Calculated properties

According to HSE06, a Te-for-As substitution neighboring an As-site vacancy in zinc-blende AlAs in F4̄3m (most stable configuration of each charge state) (remark: not checked against measurements) has a relaxation volume of the defect with charge 0 of -13.4 Å3, a min. slope of formation energy vs. (001) biaxial tensile strain across orientational variants of the defect, charge 0 of -16 meV/%, a biaxial strain coefficient of the defect formation energy ((001) plane, tensile positive), highest value over all orientations, charge state 0 of 230 meV/%, a dE_f/dε for uniaxial stress ∥ [110] (ε > 0 in tension, q = 0, min. over orientations) of -24 meV/% and a strain derivative of the defect formation energy for uniaxial stress along [110] (tensile strain positive), charge state 0, maximum over defect orientations of 127 meV/%.
According to HSE06, a N-for-O substitution neighboring a P-for-Si substitution in tetragonal HfSiO₄ in I4₁/amd (most stable configuration of each charge state) (remark: not checked against measurements) has a relaxation volume of the defect with charge 0 of -0.6 Å3, a slope of the defect formation energy versus biaxial strain in the (001) plane (tensile positive) for charge state 0 of -21 meV/%, a dE_f/dε for uniaxial stress ∥ [100] (ε > 0 in tension, q = 0, min. over orientations) of -13 meV/% and a strain derivative of the defect formation energy for uniaxial stress along [100] (tensile strain positive), charge state 0, maximum over defect orientations of -7 meV/%.
At the HSE06 level, Te on a lattice site neighboring Zn on a lattice site in diamond cubic Si (most stable configuration of each charge state) shows a defect relaxation volume in charge state +1 at E_F = E_VBM of 15.3 Å3, a defect relaxation volume in charge state +1 at E_F = E_CBM of 12.4 Å3, a lowest (most negative or least positive) strain derivative of the formation energy among defect orientations, (001) biaxial tension, charge state +1, Fermi level at the valence band maximum of -144 meV/%, a largest (most positive) strain derivative of the formation energy among defect orientations, (001) biaxial tension, charge state +1, Fermi level at the valence band maximum of -104 meV/%, a minimum ∂E_form/∂ε over orientations, uniaxial tension along [110] with lateral relaxation, charge state +1, Fermi level at E_v of -90 meV/% and a formation energy change per unit tensile strain under [110] uniaxial stress, highest value over orientations, q = +1, E_F at the valence band maximum of -28 meV/%.
According to r2SCAN, a Si-site vacancy neighboring the F interstitial in 4H-SiC (most stable configuration of each charge state) (remark: not checked against measurements) has a defect relaxation volume in charge state -2 at E_F = E_VBM of 8.8 Å3, a defect relaxation volume in charge state -2 at E_F = E_CBM of 8.0 Å3, a ∂E^f/∂ε_biax, (001) plane, tensile ε > 0, q = -2, E_F = VBM of -141 meV/%, a minimum ∂E_form/∂ε over orientations, uniaxial tension along [100] with lateral relaxation, charge state -2, Fermi level at E_v of -74 meV/% and a formation energy change per unit tensile strain under [100] uniaxial stress, highest value over orientations, q = -2, E_F at the valence band maximum of -48 meV/%.
According to DD-r2SCAN, a C-for-O substitution neighboring a Ca-for-Hf substitution in monoclinic HfO₂ in P2₁/c (most stable configuration of each charge state) (remark: the pair may not be bound; not checked against measurements) has a defect relaxation volume in charge state -3 at E_F = E_VBM of 18.3 Å3 and a defect relaxation volume in charge state -3 at E_F = E_CBM of 14.6 Å3.
At the DD-r2SCAN level, Al on a lattice site neighboring N on a lattice site in diamond-cubic Ge in Fd3̄m (most stable configuration of each charge state) shows a defect relaxation volume in charge state -2 at E_F = E_VBM of -17.7 Å3, a defect relaxation volume in charge state -2 at E_F = E_CBM of -33.2 Å3, a lowest (most negative or least positive) strain derivative of the formation energy among defect orientations, (001) biaxial tension, charge state -2, Fermi level at the valence band maximum of 87 meV/%, a largest (most positive) strain derivative of the formation energy among defect orientations, (001) biaxial tension, charge state -2, Fermi level at the valence band maximum of 146 meV/%, a minimum ∂E_form/∂ε over orientations, uniaxial tension along [110] with lateral relaxation, charge state -2, Fermi level at E_v of -29 meV/% and a formation energy change per unit tensile strain under [110] uniaxial stress, highest value over orientations, q = -2, E_F at the valence band maximum of 121 meV/%.
According to DD-r2SCAN, a Si-for-Ga substitution neighboring the N self-interstitial in wurtzite GaN in P6₃mc (most stable configuration of each charge state) (remark: not checked against measurements) has a defect relaxation volume in charge state +1 at E_F = E_VBM of 7.2 Å3, a defect relaxation volume in charge state +1 at E_F = E_CBM of 13.2 Å3, a ∂E^f/∂ε_biax, (001) plane, tensile ε > 0, q = +1, E_F = VBM of -122 meV/%, a minimum ∂E_form/∂ε over orientations, uniaxial tension along [100] with lateral relaxation, charge state +1, Fermi level at E_v of -67 meV/% and a formation energy change per unit tensile strain under [100] uniaxial stress, highest value over orientations, q = +1, E_F at the valence band maximum of 12 meV/%.